Q: What does r2SCAN give for TaTiW2 [P4/mmm] (1 + 1 superlattice) (remark: doubtful: two programs disagree under PBEsol)?
A: The refractive index at 589 nm is 2.639 and the extinction coefficient at 589 nm is 2.586.

Task: estimate the revTPSS result for TaVPd [P4mm] (1 + 1 superlattice) (remark: doubtful).
Answer: refractive index at 589 nm 3.510

Task: estimate the LAK result for the La-Ce-Pt compound LaCePt8 [P4/mmm] (1:1 superlattice) (remark: doubtful).
Answer: refractive index at 589 nm 3.377

Q: What does r²SCAN-L give for the cadmium mercury tin selenide CdHgSn2Se2 [Pccm] (1:1 superlattice) (remark: doubtful)?
A: The refractive index at 589 nm is 4.004.

Q: What does OFR2 give for the Ba-Au-Al-Ga compound BaAu2AlGa [P2_1/m] (2:2 superlattice) (remark: doubtful)?
A: The refractive index at 589 nm is 1.954.

Q: What does PBEsol give for Fe4Co2SiGe [P-4m2] (1:1 superlattice)?
A: The refractive index at 589 nm is 3.148 and the refractive index at 193 nm is 1.912.